Computed values

Formula  Space group  System  Functional  Remark  ΔE_f [eV per atom]
CuAl2Ru2  P2/c  2/2 SL  PET-OMAD-S (machine-learned potential)  -  -0.22
Mn2Ir5Rh5  Pmmm  1 + 1 superlattice  BEEF-vdW  doubtful: it includes the strain energy of another functional's geometry  -0.08
molybdenum diarsenide  Cmc21  -  r2SCAN meta-GGA  -  -0.25
L21 TaNi2Al  -  -  HSE06 hybrid DFT  -  -0.49
Zr2HfTiSi4  Pm  1/1 SL  r2SCAN meta-GGA  -  -0.89
CoAuCuIn  P42/mmc  -  r2SCAN meta-GGA  not the ground state; doubtful  0.14
FePd5  Cmmm  -  r2SCAN meta-GGA  -  -0.14
Hf2GaC  R-3m  -  HSE06 hybrid DFT  -  -0.84
Ba2Au2In  Immm  -  r2SCAN meta-GGA  -  -0.73
LaYTa2O8  Cm  2/2 SL  r2SCAN meta-GGA  -  -3.53
Ti4Sn2CP  P-6m2  2/2 SL  PET-OMat-S (machine-learned potential)  -  -0.75
Th2CuAgP2O2  P-4m2  -  DFT (PBEsol)  -  -2.00
Ca2PdIrIn  Pmmm  1/1 SL  SCAN  doubtful: it includes the strain energy of another functional's geometry  -0.69
Sc2Ag2Cu2InGa  P-4m2  3/3 SL  r2SCAN meta-GGA  -  -0.32
Pd2B  I4/mcm  -  r2SCAN+rVV10  -  -0.10
VCrW6  Pmmn  2 + 2 superlattice  r2SCAN meta-GGA  -  0.02